{"formula": "Ti₂FeCoSb₂", "sg": "R3m, rhombohedral", "case": "(112̄0) slab, 8.2 Å thin film", "xc": "PBEsol", "workfunction [eV]": 4.2}
{"formula": "Zr₃S₅Se", "sg": "P1, triclinic", "case": "Br_Se, 1 of 4 replaced", "xc": "r²SCAN+D3(BJ)", "computed largest spacing between adjacent energy levels near the Fermi level [eV]": 1.193, "computed energy separation between the highest filled and lowest empty states [eV]": 0.000}
{"formula": "Ca₈Mg₂Rh", "sg": "C2/m, monoclinic", "xc": "LDA", "remark": "doubtful: it includes the strain energy of another functional's geometry", "E_f [eV/atom]": -0.1}
{"formula": "PbO₂", "sg": "C2/m, monoclinic", "case": "(001) slab, 8.4 Å thin film", "xc": "optB86b-vdW", "remark": "doubtful: it includes the strain energy of another functional's geometry", "surface energy [J/m^2]": 0.9}
{"formula": "Fe₅CoNi₄", "sg": "P4/mmm, tetragonal", "xc": "r²SCAN", "E_f [eV/atom]": -0.1}
{"formula": "Th₂N₂S", "sg": "P3̄m1, trigonal", "case": "(112̄0) slab, 12.0 Å thin film", "xc": "CHGNet 0.3.0 (machine-learned potential)", "surface energy [J/m^2]": 0.7}
{"formula": "LiSc₂BiO₆", "sg": "R3, rhombohedral", "case": "Cuᵢ (q = 0), 40-atom simulation cell, with respect to the elemental phases", "xc": "MACE-MPA-0+D3(BJ) (machine-learned potential)", "remark": "doubtful", "formation enthalpy [eV]": 0.2}
{"formula": "Nb2W2S3Se5", "sg": "Pm", "case": "P substituting for Se (site 1 of 5), 1 in 10", "xc": "HSE06+D3(BJ)", "density of states N(E) averaged over approximately E_F ± 0.4 eV [states/eV per atom]": 0.308}
{"formula": "LaCuIn", "sg": "P31m, trigonal", "case": "Ga_In, 1 of 9 replaced", "xc": "PBEsol", "ΔE_sub [eV]": 0.0}
{"formula": "BaCuGa₂", "sg": "Cmcm, orthorhombic", "xc": "EV93", "density of states N(E) averaged over approximately E_F ± 0.2 eV [states/eV per atom]": 0.467}
{"formula": "SrRh2SiGe", "sg": "Cmme", "case": "Sb substituting for Si, 1 in 6", "xc": "HSE12s", "density of states N(E) averaged over approximately E_F ± 0.4 eV [states/eV per atom]": 0.389}
{"formula": "Mg₃Zr₄", "sg": "P6₃/m, hexagonal", "xc": "TM", "density of states N(E) averaged over approximately E_F ± 0.4 eV [states/eV per atom]": 0.878}
{"formula": "MnCoFe3Ni3", "sg": "I4mm", "xc": "PBEsol", "net magnetization [μB per atom]": 1.6}
{"formula": "Ag₉Cu₉Al₁₆In₂", "sg": "Cm, monoclinic", "case": "middle dopant pair", "xc": "r²SCAN", "density of states N(E) averaged over approximately E_F ± 0.4 eV [states/eV per atom]": 0.283, "pair association energy (negative favors association) [eV]": -0.138}
{"formula": "Ta₄WC₅", "sg": "I4/mmm, tetragonal", "xc": "HSE06", "remark": "doubtful: it includes the strain energy of another functional's geometry", "E_f [eV/atom]": -0.5}
{"formula": "W2IrRh", "sg": "P4/mmm", "case": "(110) surface, 3.9 Å film", "xc": "HSE06", "remark": "doubtful", "density of states N(E) averaged over approximately E_F ± 0.2 eV [states/eV per atom]": 0.716}
{"formula": "V₄Mo₂MnFe", "sg": "Pmm2, orthorhombic", "xc": "PET-OMat-S (machine-learned potential)", "E_f [eV/atom]": -0.1}
{"formula": "tetragonal Y₂Ge₂O₇", "xc": "PBEsol", "E_f [eV/atom]": -2.7}
{"formula": "NbPb₂", "sg": "Fddd, orthorhombic", "xc": "r²SCAN", "density of states N(E) averaged over approximately E_F ± 0.4 eV [states/eV per atom]": 0.538, "Voigt–Reuss–Hill shear modulus [GPa]": 42.12, "aggregate Young's modulus Y (VRH) [GPa]": 109.2, "Poisson's ratio (Voigt–Reuss–Hill average)": 0.296, "polycrystalline longitudinal sound velocity [km/s]": 3.552, "transverse sound velocity v_t of the polycrystalline aggregate [km/s]": 1.910}
{"formula": "NaInSe₂", "sg": "R3̄m, rhombohedral", "case": "Si_In, 1 of 7 replaced", "xc": "LDA", "remark": "doubtful: it includes the strain energy of another functional's geometry", "ΔE_sub [eV]": 1.3}
{"formula": "Ba5Bi3O", "sg": "Fmmm", "case": "neutral O vacancy, 36-atom cell", "xc": "PBEsol", "density of states N(E) averaged over approximately E_F ± 0.4 eV [states/eV per atom]": 0.255}
{"formula": "MgCuZn₂Se₄", "sg": "I4̄2m, tetragonal", "case": "(100) slab, 5.6 Å thin film", "xc": "r²SCAN+D3(BJ)", "workfunction [eV]": 4.0}
{"formula": "SnGeSi₄N₈", "sg": "I4̄, tetragonal", "xc": "WC", "computed largest spacing between adjacent energy levels near the Fermi level [eV]": 2.655, "computed energy separation between the highest filled and lowest empty states [eV]": 2.655}
{"formula": "YSc₄Pd₅", "sg": "P4/mmm, tetragonal", "case": "(110) slab, 7.0 Å thin film", "xc": "r²SCAN", "average nearest-neighbor distance [angstrom]": 2.758, "slab thickness between the outermost nuclei [angstrom]": 5.116, "min. internuclear distance [angstrom]": 2.666}